First-principles data

* In6PSb5 [C222], at 2 GPa: r2SCAN meta-GGA calculated smallest direct gap 0.293 eV
* BiMg2AsP2 [P1]: PET-OMat-S (machine-learned potential) (remark: doubtful: the cell and its end members may not have kept one structure) energy of mixing from Mg2AsP3 and Mg2Bi3As in the C2 structure 22.78 meV/atom